ZnCd5SSe5 (R3), (0001)-plane biaxial strain: +1%, cell clamped out of plane; DFT-r2SCAN; lowest optical phonon at the zone centre (negative if imaginary): 38.67 cm⁻¹
AlTa8 (I4/mmm); DFT-r2SCAN; lowest optical phonon at the zone centre (negative if imaginary): 67.05 cm⁻¹
Heusler SnFeCo2 (Fm-3m); SevenNet-0 (machine-learned potential); lowest optical phonon at the zone centre (negative if imaginary): 120.6 cm⁻¹
AlB3Sb4 (R3m); PET-MAD-S 1.6 (machine-learned potential); lowest optical phonon at the zone centre (negative if imaginary): 54.66 cm⁻¹
ordered WSe0.5STe0.5 (Cm), +0.5% [001] uniaxial strain; r2SCAN+rVV10; lowest optical phonon at the zone centre (negative if imaginary): 20.24 cm⁻¹
Ti2NbIn (Fm-3m); PET-OMat-S (machine-learned potential); lowest optical phonon at the zone centre (negative if imaginary): 149.7 cm⁻¹
RhLa2 (R-3m); DFT-r2SCAN; lowest optical phonon at the zone centre (negative if imaginary): 61.88 cm⁻¹
η-Ti3N2; DFT-r2SCAN; lowest optical phonon at the zone centre (negative if imaginary): 154.5 cm⁻¹
Ti2Lu2O7 (C2/m), +3% [001] uniaxial strain; DFT-HSE06; lowest optical phonon at the zone centre (negative if imaginary): 102.0 cm⁻¹
KRbTl2O2 (Cm); r2SCAN+D3(BJ)-ATM; lowest optical phonon at the zone centre (negative if imaginary): 52.21 cm⁻¹; mean electronic relative permittivity: 4.597; long-wavelength refractive index (mean over directions): 2.144
CaS2 (I4/mcm); DFT (LDA); lowest optical phonon at the zone centre (negative if imaginary): 83.59 cm⁻¹
AlIrZrMg (F-43m); DFT-HSE06; lowest optical phonon at the zone centre (negative if imaginary): 153.1 cm⁻¹